Computed values

Compound & System & Theory & Remark & Highest harmonic frequency [cm^-1] \\
\hline
[Pt(CH$_3$N$_5$)(OH)$_4$(H$_2$O)] (solvent: water) & octahedral, singlet, ligand bound by 1 ring N, protonated at ring N; ligand, in any protonation state: 5-aminotetrazolate & B3LYP-D4/C-PCM with no outer waters & - & 3782 \\
[Zr(C$_6$H$_6$NO$_6$)(OH)(H$_2$O)$_3$] (solvent: water) & dodecahedral, singlet, ligand bound by 1 amine N and 3 carboxyl O; ligand, in any protonation state: nitrilotriacetate & B3LYP-D4/C-PCM with no outer waters & - & 3846 \\
aqueous [Pd(C2H3O2)2(H2O)2] & square planar, singlet, ligand bound by 2 carboxyl O; ligand, in any protonation state: acetate & B3LYP-D4/C-PCM with no outer waters & - & 3756 \\
[ZnBr$_2$(H$_2$O)$_2$] (solvent: water) & tetrahedral, singlet & B3LYP-D4/C-PCM with no outer waters & - & 3807 \\
aqueous [Si(C3H2O4)2(OH)2]²⁻ & octahedral, singlet, ligand bound by 4 carboxyl O; ligand, in any protonation state: malonate & B3LYP-D4/C-PCM with no outer waters & - & 3838 \\
[Mn(CH$_2$N$_5$)(OH)(H$_2$O)$_4$] (solvent: water) & distorted octahedral, sextet, ligand bound by 1 ring N; ligand, in any protonation state: 5-aminotetrazolate & B3LYP-D4/C-PCM with no outer waters & - & 3834 \\
aqueous [Cu(C4H2O4)(H2O)2]⁻ & T-shaped, singlet, ligand bound by 1 carboxyl O; ligand, in any protonation state: maleate & B3LYP-D4/C-PCM with no outer waters & - & 3818 \\
[Pt(C$_5$H$_7$O$_2$)(OH)(H$_2$O)] (solvent: water) & square planar, singlet, ligand bound by 2 carbonyl O; ligand, in any protonation state: acetylacetonate & B3LYP-D4/C-PCM with no outer waters & a structure keeps a stray imaginary mode & 3784 \\
[Pd(CH$_2$N$_5$)(OH)(H$_2$O)$_2$] (solvent: water) & square planar, singlet, ligand bound by 1 ring N; ligand, in any protonation state: 5-aminotetrazolate & B3LYP-D4/C-PCM with no outer waters & - & 3786 \\
[TiF(OH)$_2$(H$_2$O)$_3$] (solvent: water) & octahedral, doublet & B3LYP-D4/C-PCM with no outer waters & - & 3841 \\
[MoO$_2$(C$_3$H$_2$O$_4$)(C$_3$H$_3$O$_4$)(H$_2$O)]- (solvent: water) & distorted octahedral, singlet, ligand bound by 3 carboxyl O, protonated at carboxyl O; ligand, in any protonation state: malonate & B3LYP-D4/C-PCM with no outer waters & - & 3798 \\
aqueous species Mo(C$_2$H$_6$O$_7$P$_2$)(H$_2$O)$_4$⁺ & octahedral, quartet, ligand bound by 2 phosphoryl O, protonated at alcohol O and phosphoryl O ×2; ligand, in any protonation state: 1-hydroxyethane-1,1-diphosphonate & B3LYP-D4/C-PCM with no outer waters & - & 3794 \\
[Hg(C$_5$H$_7$O$_2$)(OH)] (solvent: water) & linear, singlet, ligand bound by 1 C; ligand, in any protonation state: acetylacetonate & B3LYP-D4/C-PCM with no outer waters & - & 3772 \\
[Zr(C$_6$H$_{10}$NO$_4$)(OH)(H$_2$O)$_2$] (solvent: water) & capped octahedral, singlet, ligand bound by 2 alcohol O, 1 amine N and 1 carboxyl O; ligand, in any protonation state: bicinate & B3LYP-D4/C-PCM with no outer waters & - & 3838 \\
[In(C$_3$H$_7$NO$_2$)(OH)(H$_2$O)$_4$]²⁺ in aqueous solution & octahedral, singlet, ligand bound by 1 carboxyl O, protonated at amine N; ligand, in any protonation state: L-alaninate & B3LYP-D4/C-PCM with no outer waters & - & 3807 \\
[Ru(C$_2$H$_4$NO$_2$)(OH)(H$_2$O)$_3$] (solvent: water) & octahedral, singlet, ligand bound by 1 amine N and 1 carboxyl O; ligand, in any protonation state: glycinate & B3LYP-D4/C-PCM with no outer waters & - & 3819 \\